Computed values

VMoTe4 (P-6m2, hexagonal), Va_Mo (q = 0) defect, 24-atom supercell, referenced to the pure elements
functional: rev-vdW-DF2
defect formation enthalpy ΔH_f: 2.95 eV

SrRuO3 (Cmcm), neutral O vacancy (5-fold site), 30-atom cell, from the pure elements
functional: LDA
defect formation enthalpy ΔH_f: 4.22 eV

LiNa5F6 (P-3m1, trigonal), v_F (q = 0) defect (site 2 of 3), 36-atom supercell, referenced to the pure elements
functional: vdW-DF-cx
remark: doubtful: it includes the strain energy of another functional's geometry
defect formation enthalpy ΔH_f: 6.82 eV

Ga5Al2As7 (Cm), neutral Ga vacancy (site 4 of 5), 42-atom cell, from the pure elements
functional: PET-OMat-S (machine-learned potential)
defect formation enthalpy ΔH_f: 3.07 eV

InYO3 (R32, rhombohedral), v_Y (q = 0) defect, 30-atom supercell, referenced to the pure elements
functional: WC
remark: doubtful: it includes the strain energy of another functional's geometry
defect formation enthalpy ΔH_f: 13.74 eV

Ga2In2P3As (R3m, rhombohedral), v_In (q = 0) defect (next to 4 P), 32-atom supercell, referenced to the pure elements
functional: PET-OMat-S (machine-learned potential)
defect formation enthalpy ΔH_f: 3.58 eV

thortveitite-type In2Ge2O7 (C2/m), neutral O vacancy (site 2 of 3), 33-atom cell, from the pure elements
functional: PBE
defect formation enthalpy ΔH_f: 2.80 eV

rock-salt TiC (Fm-3m, cubic), v_C (q = 0) defect, 32-atom supercell, Ti-rich conditions
functional: LDA
remark: doubtful: it includes the strain energy of another functional's geometry
defect formation enthalpy ΔH_f: -0.95 eV

Ni2ScSi2 (I4/mmm, tetragonal), Ni_Si (q = 0) defect, 25-atom supercell, referenced to the pure elements
functional: LDA
remark: doubtful: it includes the strain energy of another functional's geometry
defect formation enthalpy ΔH_f: 1.70 eV

ScZnInO4 (R3m), neutral O interstitial, under +3% of biaxial strain in the (0001) plane, 28-atom cell, from the pure elements
functional: PBEsol
defect formation enthalpy ΔH_f: 0.69 eV

CaPdPb (P-62m), neutral Ca-on-Pd antisite (next to 6 Ca and 3 Pb), 27-atom cell, from the pure elements
functional: MACE-MPA-0 (machine-learned potential)
defect formation enthalpy ΔH_f: 1.81 eV

Hf3TiS8 (P2/m), neutral S vacancy (site 2 of 3), 24-atom cell, from the pure elements
functional: PET-OMat-S+D3(BJ) (machine-learned potential)
defect formation enthalpy ΔH_f: 2.84 eV

SnSi2Ge3 (I-4m2, tetragonal), Si_i (q = 0) defect, 54-atom supercell, referenced to the pure elements
functional: PBEsol
remark: doubtful
defect formation enthalpy ΔH_f: 2.65 eV

GaHf2 (I4/mcm, tetragonal), Ga_i (q = 0) defect, 24-atom supercell, Hf-rich conditions
functional: PET-OMAD-S (machine-learned potential)
defect formation enthalpy ΔH_f: 3.62 eV

In3NAs2 (P3m1, trigonal), N_As (q = 0) defect (site 2 of 2), 24-atom supercell, referenced to the pure elements
functional: LDA
defect formation enthalpy ΔH_f: 0.44 eV

Hg5CdTe6 (P31m, trigonal), Hg_Te (q = 0) defect (site 2 of 3), 36-atom supercell, referenced to the pure elements
functional: PW91
remark: doubtful: it includes the strain energy of another functional's geometry
defect formation enthalpy ΔH_f: 2.19 eV